Computed values

PbNbS₂ in P6̄m2 was studied in anisotropic Eliashberg theory in PBEsol, with spin-orbit coupling, where its superconducting temperature by anisotropic Eliashberg theory, with spin-orbit coupling equals 0.9 K.